- 4H-SiC [P63mc], interstitial Mo, in its lowest form at each charge: r2SCAN (remark: not checked against measurements) relaxation volume (charge +1, Fermi level at the valence band top) 15.2 Å³, relaxation volume (charge +1, Fermi level at the conduction band bottom) 15.5 Å³, slope of the formation energy with tensile biaxial strain in the (001) plane (charge +1, Fermi level at the valence band top) -512 meV/%, slope of the formation energy with tensile strain under uniaxial stress along [100] (charge +1, Fermi level at the valence band top) -205 meV/%